DFT results

Formula, Space group, System, Functional, Result
(001)-oriented intermetallic RhCo₄ surface, I4/mmm, 8.7 Å thick, DFT (PBEsol), surface energy σ 2.9 J/m²
intermetallic In₅Sn₂Bi₅, C2/m, "Ge at the Bi position (12-fold site), 1 of 15 replaced", DFT (PBEsol), "near-Fermi-level density of states (DOS, window half-width ≈ 0.4 eV) 0.524 states/eV per atom"